uncoated rutile-phase TiO2(110), ordered monolayer of the phosphonic acid C6H6F9O3P (R-PO(OH)2 → RPO3H* + H*, R = 1H,1H,2H,2H-perfluorohexyl, H* on a surface anion) by BEEF-vdW on rev-vdW-DF2 geometries (remark: not checked against measurements; sensitive to the slab's thickness; a small difference, which magnifies errors; at one density or more, protons moved, so the layer isn't quite the equation's product) => reaction energy per added molecule (on going from 2.61 to 3.49 per nm², negative if favourable) -1.4 eV
adsorbate-free Cu(100) surface, ordered monolayer of the carboxylic acid C13H10O2 (R-COOH → RCOO* + ½ H2, R = biphenyl-4-yl) by optB88-vdW on rev-vdW-DF2 geometries (remark: not checked against measurements; a small difference, which magnifies errors) => reaction energy per added molecule (on going from 3.94 to 4.51 per nm², negative if favourable) -2.3 eV, reaction energy per added molecule (on going from 4.51 to 5.26 per nm², negative if favourable) -1.5 eV
bare monoclinic ZrO2(-111), ordered monolayer of the thiol C7H8S (R-SH → RS* + H*, R = benzyl, H* on a surface anion) by BEEF-vdW on rev-vdW-DF2 geometries (remark: not checked against measurements; a small difference, which magnifies errors; at one density or more, protons moved, so the layer isn't quite the equation's product) => reaction energy per added molecule (on going from 2.25 to 4.51 per nm², negative if favourable) -0.6 eV
clean GaN(10-10), ordered monolayer of the carboxylic acid C12H22O2 (R-COOH → RCOO* + H*, R = undec-10-enyl, H* on a surface anion) by optB88-vdW on rev-vdW-DF2 geometries (remark: not checked against measurements; a small difference, which magnifies errors) => reaction energy per added molecule (on going from 2.43 to 3.04 per nm², negative if favourable) -5.0 eV, reaction energy per added molecule (on going from 3.04 to 4.06 per nm², negative if favourable) -3.4 eV
adsorbate-free Ta(110) surface, ordered monolayer of the alkyne C20H38 (R-C≡CH → RCC* + ½ H2, R = octadecyl) by r²SCAN+rVV10 on rev-vdW-DF2 geometries (remark: not checked against measurements; a small difference, which magnifies errors) => reaction energy per added molecule (on going from 3.72 to 4.35 per nm², negative if favourable) -5.6 eV, reaction energy per added molecule (on going from 4.35 to 5.21 per nm², negative if favourable) -5.3 eV
bare Al(111), ordered monolayer of the phosphonic acid C4H11O3P (R-PO(OH)2 → RPO3* + H2, R = butyl) by optB88-vdW on rev-vdW-DF2 geometries (remark: not checked against measurements; a thicker slab binds a little more weakly; a small difference, which magnifies errors) => reaction energy per added molecule (on going from 3.63 to 4.15 per nm², negative if favourable) -3.9 eV
adsorbate-free Ir(111) surface, ordered monolayer of the amine C10H6F17N (R-NH2 → RNH2*, R = 1H,1H,2H,2H-perfluorodecyl) by rev-vdW-DF2 (remark: not checked against measurements; a thicker slab probably binds a little more strongly; a small difference, which magnifies errors) => reaction energy per added molecule (on going from 2.24 to 2.62 per nm², negative if favourable) -2.0 eV, reaction energy per added molecule (on going from 2.62 to 3.14 per nm², negative if favourable) -1.4 eV
adsorbate-free Ti(0001) surface, ordered monolayer of the phosphonic acid C4H11O3P (R-PO(OH)2 → RPO3H* + ½ H2, R = butyl) by optB88-vdW on rev-vdW-DF2 geometries (remark: not checked against measurements; r2SCAN+rVV10's magnetism here may be an artefact; a small difference, which magnifies errors; at one density or more, without spin, though the layer may be magnetic) => reaction energy per added molecule (on going from 3.85 to 4.49 per nm², negative if favourable) -4.7 eV
bare wurtzite ZnO(10-10), ordered monolayer of the amine C8H19N (R-NH2 → RNH2*, R = octyl) by rev-vdW-DF2 (remark: not checked against measurements; a small difference, which magnifies errors) => reaction energy per added molecule (on going from 2.98 to 3.98 per nm², negative if favourable) -1.6 eV, reaction energy per added molecule (on going from 3.98 to 4.47 per nm², negative if favourable) -1.2 eV
bare Pt(111), ordered monolayer of the sulfonic acid C10H5F17O3S (R-SO3H → RSO3* + ½ H2, R = 1H,1H,2H,2H-perfluorodecyl) by BEEF-vdW on rev-vdW-DF2 geometries (remark: not checked against measurements; a small difference, which magnifies errors; at one density or more, includes a rearrangement of the surface) => reaction energy per added molecule (on going from 3.00 to 3.75 per nm², negative if favourable) -0.8 eV
clean MgO(100), ordered monolayer of the alcohol C4H10O (R-OH → RO* + H*, R = butyl, H* on a surface anion) by optB88-vdW on rev-vdW-DF2 geometries (remark: not checked against measurements; a small difference, which magnifies errors; at one density or more, protons moved, so the layer isn't quite the equation's product) => reaction energy per added molecule (on going from 3.25 to 3.79 per nm², negative if favourable) -0.9 eV, reaction energy per added molecule (on going from 3.79 to 4.55 per nm², negative if favourable) -1.4 eV
bare TiN(100), ordered monolayer of the sulfonic acid C6H6O3S (R-SO3H → RSO3* + ½ H2, R = phenyl) by r²SCAN+rVV10 on rev-vdW-DF2 geometries (remark: not checked against measurements; a small difference, which magnifies errors) => reaction energy per added molecule (on going from 3.20 to 3.74 per nm², negative if favourable) -2.1 eV, reaction energy per added molecule (on going from 3.74 to 4.48 per nm², negative if favourable) -2.5 eV
uncoated rutile-phase SnO2(110), ordered monolayer of the carboxylic acid C13H23F3O2 (R-COOH → RCOO* + H*, R = 12,12,12-trifluorododecyl, H* on a surface anion) by BEEF-vdW on rev-vdW-DF2 geometries (remark: not checked against measurements; sensitive to the slab's thickness; a small difference, which magnifies errors) => reaction energy per added molecule (on going from 2.33 to 3.11 per nm², negative if favourable) -2.3 eV
bare Rh(111), ordered monolayer of the thiol C11H25NS (R-SH → RS* + ½ H2, R = 11-aminoundecyl) by BEEF-vdW on rev-vdW-DF2 geometries (remark: not checked against measurements; a small difference, which magnifies errors) => reaction energy per added molecule (on going from 4.02 to 4.60 per nm², negative if favourable) -1.1 eV, reaction energy per added molecule (on going from 4.60 to 5.36 per nm², negative if favourable) -3.3 eV
clean RuO2(110), ordered monolayer of the phosphonic acid C4H11O3P (R-PO(OH)2 → RPO3H* + H*, R = butyl, H* on a surface anion) by BEEF-vdW on rev-vdW-DF2 geometries (remark: not checked against measurements; r2SCAN+rVV10's magnetism here may be an artefact; a small difference, which magnifies errors; at one density or more, not every molecule is bonded to the surface; at one density or more, a proton has passed between the heads, so the equation gives their average form; at one density or more, without spin, though the layer may be magnetic) => reaction energy per added molecule (on going from 3.40 to 5.10 per nm², negative if favourable) -0.8 eV
bare tetragonal SrTiO3(001), TiO2-ended, ordered monolayer of the phosphonic acid C4H11O3P (R-PO(OH)2 → RPO3H* + H*, R = butyl, H* on a surface anion) by rev-vdW-DF2 (remark: not checked against measurements; a small difference, which magnifies errors; at one density or more, a proton has passed between the heads, so the equation gives their average form) => reaction energy per added molecule (on going from 3.30 to 4.95 per nm², negative if favourable) -1.3 eV